* Pb$_{3}$S$_{2}$Te (Immm): r2SCAN-L hole mass (harmonic mean over directions) 0.148 m_e
* POI3 (Pmn21): rev-vdW-DF2 hole mass (harmonic mean over directions) 0.984 m_e
* AlGaTe$_{2}$ (Cm): GLLB-SC hole mass (harmonic mean over directions) 0.368 m_e
* Si$_{2}$HCl$_{5}$ (P2$_{1}$/c), at 0.5 GPa: r2SCAN+D3(BJ) hole mass (harmonic mean over directions) 2.637 m_e